r2SCAN gives hexagonal La3PdPt2Sn3 (P-62m) a states at the Fermi level of 0.34 per eV per atom.
r2SCAN gives tetragonal La5PdGa4 (P4/mmm) an interband ε2 (0.5 eV) of 46, an interband ε2 (0.75 eV) of 50, an interband ε2 (1 eV) of 52, an interband ε2 (1.25 eV) of 48, an interband ε2 (1.5 eV) of 34 and an interband ε2 (2 eV) of 20.